## alpha-Al2O3 (#167), substitutional Hf on the Al site paired with substitutional Si on the Al site, charge -2, atom: Al with 3 O at 1.79 Å, 2.4 Å from the defect
DFT-r2SCAN results
Bader charge of Al (ground state): 2.38 e
change in the Bader charge of Al (from the perfect crystal): -0.13 e

## amorphous Al2O3 sandwiched between W(110) electrodes with 6.2 additional O atoms/nm², Al atom (bonded to 6 O at 1.76 to 2.17 Å; bonded to the added O; 3.6 Å into the amorphous Al2O3 from the electrode's outer plane) at interstitial O (1.4 Å outside the electrode's outer plane) in a stack
DFT-r2SCAN results
remark: one small model of the interface; the stack has a lower, rebuilt form
Bader charge of Al (ground state): 2.60 e
gain of electrons on the atom with a core hole (in the bands within about 1 eV of the Fermi level): 0.03

## TiSi2 (#63), substitutional Al on the Ti site
DFT-r2SCAN results
Bader charge of Al: 2.09 e
magnetic moment of Al: 0 μB
relaxation volume: 2.6 Å³
shortest Al-Si distance: 2.58 Å
shortest Al-Ti distance: 3.25 Å

## α-quartz SiO2(10-10) surface with vicinal silanols at 7.6 per square nanometre, Al atom (bonded to 3 Cl, and to O of the surface) of intact adsorbed AlCl3, surface coverage 0.76 nm⁻²
r2SCAN on r2SCAN+rVV10 geometries results
Bader charge of Al (ground state): 2.41 e
Bader charge of Al (with the core hole, counting its charge): 2.66 e
adsorbate's gain of Bader electrons with the core hole (which overstates the charge transfer): 0.14

## β-Si3N4 (10-10) surface without adsorbates, Al atom (in CH3Al; bonded to C, and to 3 N of the surface) of reacted AlMe3 (split into CH3Al (on N) and 2 × CH3 (on Si)), surface coverage 0.76 nm⁻²
r2SCAN on r2SCAN+rVV10 geometries results
remark: other products may be lower
Bader charge of Al (ground state): 2.34 e
Bader charge of Al (with the core hole, counting its charge): 2.53 e
adsorbate's gain of Bader electrons with the core hole (which overstates the charge transfer): 0.46